| Crystal | Symmetry | expt. | Functional | Resistivity at 300 K [μΩ cm] |
|---|---|---|---|---|
| hexagonal Al2Zn2CaGe2 | P-6m2, hexagonal | - | DFT-r2SCAN | 21.9 |
| LiC6 | P6/mmm | resistivity = 10 μΩ cm (along a, 298 K, conductivity, stage 1 intercalated graphite) | DFT-r2SCAN | 3.3 |
| hexagonal zirconium nitride | P63/mmc, hexagonal | ZrN (Fm-3m): resistivity = 20 μΩ cm (ceramic) | DFT-r2SCAN | 30.8 |
| orthorhombic Ti2ScN3 | Immm, orthorhombic | - | DFT-r2SCAN | 18.8 |